Simulation summary

HISS+SOC run on BaSrS2O8 [No. 148] finished: bulk modulus = 47 GPa
DFT-PBEsol run on SrTiF5 [C2/c] finished: bulk modulus = 66 GPa
DFT-PBEsol run on MgTi2Zn [No. 99] finished: bulk modulus = 81 GPa
PET-OMAD-S (machine-learned potential) run on GeSi7 [No. 38] finished: bulk modulus = 85 GPa